Calculated properties

## trigonal Al6TlZr6C9Sb2 (No. 164), no spin
r2SCAN+rVV10 results
enthalpy of formation: -0.6 eV atom⁻¹

## orthorhombic BeTi35Hf12 (No. 38)
r2SCAN results
enthalpy of formation: 0.0 eV atom⁻¹

## Mg3ZnO4 (P63mc)
HSE06 results
enthalpy of formation: -2.4 eV atom⁻¹

## monoclinic Au8MnCo7O16 (No. 12)
r2SCAN+U results
enthalpy of formation: -0.9 eV atom⁻¹

## rhombohedral SrRb2O2 (No. 166)
HSE06 results
enthalpy of formation: -1.5 eV atom⁻¹

## trigonal SnPbHf5B8 (No. 156)
PBEsol results
enthalpy of formation: -0.9 eV atom⁻¹

## monoclinic Bi6Sn9OSe2 (No. 8)
r2SCAN results
enthalpy of formation: -0.1 eV atom⁻¹

## tetragonal OsFeSi4 (No. 123), no spin
r2SCAN results
enthalpy of formation: -0.2 eV atom⁻¹

## trigonal In3O4F (No. 147)
optB86b-vdW results
enthalpy of formation: -1.8 eV atom⁻¹

## monoclinic Mo2TaGaTe3 (No. 11)
r2SCAN+rVV10 results
enthalpy of formation: -0.2 eV atom⁻¹

## orthorhombic RbFrS (No. 62)
rev-vdW-DF2 results
enthalpy of formation: -1.1 eV atom⁻¹

## tetragonal GaCuSiTe4 (No. 82)
r2SCAN+rVV10 results
enthalpy of formation: -0.2 eV atom⁻¹

## GdAg4Cu4In3Ga4Se16 (P-4)
HSEsol results
enthalpy of formation: -0.7 eV atom⁻¹

## SnPO4 (C2/c)
HSE06 results
enthalpy of formation: -2.0 eV atom⁻¹

## hexagonal Zr3Sc2Si3 (No. 193)
r2SCAN results
enthalpy of formation: -0.8 eV atom⁻¹

## triclinic Pd14NiCsBS2 (No. 1)
r2SCAN results
enthalpy of formation: -0.2 eV atom⁻¹

## Ti8SbSi15O47F (P1)
r2SCANh results
enthalpy of formation: -3.1 eV atom⁻¹

## monoclinic Be4Mg2La3P3N12 (No. 5)
HSE06 results
enthalpy of formation: -1.1 eV atom⁻¹

## Mg2ZnBeTe4 (I-4)
HSE06 results
enthalpy of formation: -0.8 eV atom⁻¹

## tetragonal Pt7Rh9Ta4 (No. 123)
PBEsol results
enthalpy of formation: -0.6 eV atom⁻¹

## Os3IrSi4 (R3)
r2SCAN results
enthalpy of formation: -0.4 eV atom⁻¹

## triclinic HgGe7V16O48 (No. 2)
r2SCAN+U results
enthalpy of formation: -2.2 eV atom⁻¹

## tetragonal Hg2Cu3Pd2 (No. 107)
r2SCAN results
enthalpy of formation: -0.1 eV atom⁻¹

## hexagonal Nb8TlP4Se8 (No. 187)
r2SCAN+rVV10 results
enthalpy of formation: -1.0 eV atom⁻¹

## trigonal Tl2Hf3C2 (No. 164)
r2SCAN results
enthalpy of formation: -0.7 eV atom⁻¹

## triclinic In3Bi2O5F5 (No. 2)
r2SCAN results
enthalpy of formation: -2.1 eV atom⁻¹

## orthorhombic RuV5 (No. 65)
r2SCAN results
enthalpy of formation: -0.2 eV atom⁻¹

## Mn6VSi11O30 (P1)
r2SCAN+U results
enthalpy of formation: -2.7 eV atom⁻¹

## monoclinic Co2F5 (No. 15)
r2SCAN+U results
enthalpy of formation: -2.2 eV atom⁻¹

## rhombohedral Ni2Li3 (No. 166)
r2SCAN results
enthalpy of formation: 0.1 eV atom⁻¹

## monoclinic Sc4Ca3O9 (No. 12)
PBEsol results
enthalpy of formation: -3.4 eV atom⁻¹

## monoclinic BiK3O (No. 12)
r2SCAN+rVV10 results
enthalpy of formation: -1.0 eV atom⁻¹